tetragonal AlGa3Cu4Se8 (P-4)
functional: r2SCAN
E_f: -0.62 eV atom⁻¹

monoclinic Nb9TaSc10O40 (C2)
functional: r2SCAN
modulus of rigidity: 95 GPa
E-modulus: 246 GPa

orthorhombic Al2Ni2GeSi (Pnma), compare: mixture
functional: PBEsol
PBEsol equilibrium volume: 14.11 Å^3/atom
PBEsol formation enthalpy ΔHf at 0 K: -0.494 eV atom⁻¹

orthorhombic HgCu2SiTe4 (Pmn21)
functional: Boltzmann equation in r2SCAN
r2SCAN BTE coherent share of κ_lat at 300 K: 3.99 %
ratio of maximum to minimum directional lattice thermal conductivity at 300 K from the Boltzmann transport equation with the r2SCAN functional: 1.39
worst-direction phonon thermal conductivity kph at 300 K (Boltzmann transport, r2SCAN): 1.77 W/mK
mean phonon Γ/ω at 300 K (r2SCAN BTE): 2.26 %
κl,avg (300 K, phonon BTE, r2SCAN): 2.17 W/mK

orthorhombic ScGe3 (Cmcm)
functional: r2SCAN, from the Fermi surface
average Drude plasma frequency: 5.31 eV

Y2Ge2O7 (P43212)
functional: r2SCAN+rVV10
total magnetic moment per atom: 0.00 μ_B/atom

rhombohedral AlSc3Mg2S8 (R-3m), temperature: 300
functional: Boltzmann equation in the hybrid HSE06
average lattice thermal conductivity at 300 K (HSE06): 9 W/mK
lowest directional lattice thermal conductivity at 300 K from the Boltzmann transport equation with HSE06: 8.84 W/mK
ratio of largest to smallest principal lattice thermal conductivity at 300 K from the phonon Boltzmann equation at the HSE06 level: 1.03
mean relative phonon linewidth at 300 K (BTE, HSE06): 1.52 %
relative weight of the Wigner coherence term in κ_lat at 300 K (BTE with the HSE06 hybrid functional): 4.39 %

CuBi (Pmma)
functional: r2SCAN+rVV10
total magnetic moment per atom: 0.00 μ_B/atom